First-principles data

[HSE06] alpha-aluminum oxide, C(O), charge 0, spin 1, about C2 symmetry, nucleus: Al with 5 O at 1.83 to 2.06 Å and 1 C at 2.09 Å, 2.09 Å from the atom with the most spin, mean of 2 alike (remark: the isotropic part lacks core polarization): smallest-magnitude principal component of A(²⁷Al) = 31.3 MHz, principal ²⁷Al hyperfine coupling of second-largest magnitude = 31.5 MHz, largest-magnitude principal value of the ²⁷Al hyperfine tensor = 50.6 MHz